Computed values

r2SCAN+D3(BJ) run on monoclinic SnTi2ZrS8 (No. 10) finished: volume per atom = 21 Å³ per atom
MEAM (force field) run on tetragonal Pt8Co (No. 139), P = 15 GPa finished: lowest zone-centre optic mode frequency (negative when imaginary) = 115.1 cm-1
r2SCAN run on tetragonal Na4Rb3CsSe2Te2 (No. 107) (remark: doubtful) finished: hole eff. mass (directional harmonic avg.) = 1.123 m_0
r2SCAN run on tetragonal Ru3Ta2Sc (No. 123) finished: electrical resistivity at 300 K = 58 uOhm cm
r2SCAN run on triclinic AgGeSiAs3 (No. 1) finished: volume per atom = 23 Å³ per atom
SCAN run on tetragonal ZnNi2Nb (No. 123) finished: formation enthalpy = -0.2 eV/atom
PBEsol run on CsRbMg3SiAs4 (P2), +4.5% shear strain between [010] and [100] (remark: doubtful) finished: total (electronic + ionic) dielectric constant = 14
MACE-MPA-0 (machine-learned potential) run on orthorhombic Bi3Ba2 (No. 71), +2% biaxial strain in (001), no Poisson relaxation (remark: without LO-TO splitting) finished: highest-frequency Γ mode without LO–TO splitting = 89 cm-1